First-principles data

- Rh(111) with a terrace Cl coverage of 1.0 nm⁻², etch step *Rh + *Cl → RhCl(g) (the Rh is an adatom, and takes Cl from the terrace), surface unit cell of 0.99 nm²: rev-vdW-DF2//r2SCAN+rVV10 (remark: not checked against measurements; its electronic state is in doubt; r2SCAN+rVV10's magnetism here may be an artefact; the open-shell product is less sure) overall barrier (largest rise from any state to a later one, desorption included) 4.36 eV
- aqueous-phase hydrolysis of the Hf-O linkage by water in the Hf(OH)₃-OHf(OH)₃ cluster representing HfO₂, model with 3 extra explicit waters, bond hydrolysis in pure water: r2SCAN-D4/SMD//B3LYP-D4 (remark: this method missed its lab check; includes the metal's uptake of water; the metal may hold too few waters; forms with a further bridge, which can be much lower, were left out) Gibbs energy of the reactant complex relative to the separated reactants (25 °C) -104.3 kJ/mol, Gibbs energy of the transition state relative to the separated reactants (Hf-O breaks, 25 °C) -44.7 kJ/mol, Gibbs energy of the product complex relative to the separated reactants (25 °C) -65.4 kJ/mol